{"formula": "HfC (hafnium(IV) carbide)", "sg": "Fm-3m", "case": "Sc diffusion via vacancies, Hf-substitutional, in a pair with V_Hf, rich limits at Δμi = 0 or zero vacancy formation energy, whichever is reached first, without other compounds", "xc": "r²SCAN", "remark": "this method missed its lab check; a lower path may be missing; diffusion in real samples may be far faster", "Hf-rich activation energy for diffusion via equilibrium vacancies [eV]": 13.31, "C-rich activation energy for diffusion via equilibrium vacancies [eV]": 11.87}